interstitial Ga atom in low-density a-SiO2, net charge +1, mean of per-cell minimum-energy sites / r²SCAN (remark: this method missed its lab check; the glass is a bond-switching model) / shortest interatomic distance from Ga 2.44 Å